Crystal & Space group & Theory & Remark & Formation energy referenced to the P63/m phases of Si₃P₄ and Ge₃P₄ [meV/atom] \\
\hline
Si₂GeP₄ & P2₁/m, #11 & DFT-PBE & doubtful: the cell and its end members may not have kept one structure & 5.441 \\
SiGe₅P₈ & Pm, #6 & DFT-PBE & doubtful: the cell and its end members may not have kept one structure & 4.225 \\